HISS run on interstitial Zn near the interface of amorphous HfO2 on amorphous InGaZn4O7, 3.9 Å into the amorphous InGaZn4O7 from interface 2, bonded to 4 O at charge +2 (remark: one site in one model; shallow levels aren't counted; the defect moves or rebonds away from this site) finished: stable charge across the gap of amorphous InGaZn4O7 = 2 e
r2SCAN meta-GGA run on interstitial Ga near the interface of amorphous Al2O3 on amorphous InGaZn4O7, 4.6 Å into the amorphous Al2O3 from interface 2, bonded to 4 O at charge +3, bonded to 1 O at charge +1 (remark: one site in one model; shallow levels aren't counted; includes a wider rearrangement of the stack; the defect moves or rebonds away from this site; its depth differs with its charge) finished: stable charge across the gap of amorphous InGaZn4O7 = 3 e